Computed values

Formula; Space group; Theory; Result
YbIr6Si4; P-6m2, hexagonal; r²SCAN; states at Fermi level with spin-orbit coupling 0.87 per eV per atom
Sc8P3Te3S; R-3m; r²SCAN; states at Fermi level with spin-orbit coupling 0.47 per eV per atom
Au8InGe2; C2/m; r²SCAN; states at Fermi level with spin-orbit coupling 0.28 per eV per atom
LiTmSn; P6_3mc, hexagonal; r²SCAN; states at Fermi level with spin-orbit coupling 0.18 per eV per atom
InSnSb; Cm, monoclinic; r2SCAN+rVV10; states at Fermi level with spin-orbit coupling 0.38 per eV per atom
Y3Bi2P; P-3m1; r2SCAN+rVV10; states at Fermi level with spin-orbit coupling 0.20 per eV per atom
Ni4Ir; I4/m, tetragonal; r²SCAN; "states at Fermi level with spin-orbit coupling 1.22 per eV per atom; cohesive energy with spin-orbit coupling 4.93 eV/atom"
AgBi2S4; Fd-3m, cubic; r2SCAN+rVV10; states at Fermi level with spin-orbit coupling 0.49 per eV per atom
AcAmB12; P4/mmm, tetragonal; r²SCAN; states at Fermi level with spin-orbit coupling 0.12 per eV per atom
Ti6InSb2; P-62m, hexagonal; r²SCAN; states at Fermi level with spin-orbit coupling 0.48 per eV per atom
Ba2CaSn2Sb4; C2/m, monoclinic; r2SCAN+rVV10; states at Fermi level with spin-orbit coupling 0.31 per eV per atom
Zr4IrN2; Cmcm, orthorhombic; r²SCAN; "states at Fermi level with spin-orbit coupling 0.41 per eV per atom; cohesive energy with spin-orbit coupling 6.92 eV/atom"
Y2Rh5Zn2Sn; P4/mbm, tetragonal; r²SCAN; states at Fermi level with spin-orbit coupling 0.52 per eV per atom
ZrTa2Mn9; R-3m, rhombohedral; r²SCAN; "states at Fermi level with spin-orbit coupling 0.60 per eV per atom; cohesive energy with spin-orbit coupling 4.16 eV/atom"
La2Pt3Ga5; Ibam; r²SCAN; states at Fermi level with spin-orbit coupling 0.49 per eV per atom
LaIr4Se8; R-3m; r²SCAN; states at Fermi level with spin-orbit coupling 0.56 per eV per atom
LaPdTe; P-6m2, hexagonal; r2SCAN+rVV10; states at Fermi level with spin-orbit coupling 0.85 per eV per atom
Ti5NiSb3; P6_3/mcm, hexagonal; r²SCAN; states at Fermi level with spin-orbit coupling 0.64 per eV per atom
W2MoTe2S4; P-6m2, hexagonal; r2SCAN+rVV10; states at Fermi level with spin-orbit coupling 0.03 per eV per atom
Sr2Pt2Sb; Immm, orthorhombic; r2SCAN+rVV10; states at Fermi level with spin-orbit coupling 0.18 per eV per atom
Ti4CuAuN2; P-6m2, hexagonal; r²SCAN; states at Fermi level with spin-orbit coupling 0.35 per eV per atom
FeIr4ZnGa2; P4/mmm; r²SCAN; states at Fermi level with spin-orbit coupling 0.18 per eV per atom
NiPtZn2; Pmmn; r²SCAN; "states at Fermi level with spin-orbit coupling 0.35 per eV per atom; cohesive energy with spin-orbit coupling 3.58 eV/atom"
FeSn3; Cmce, orthorhombic; r²SCAN; states at Fermi level with spin-orbit coupling 0.41 per eV per atom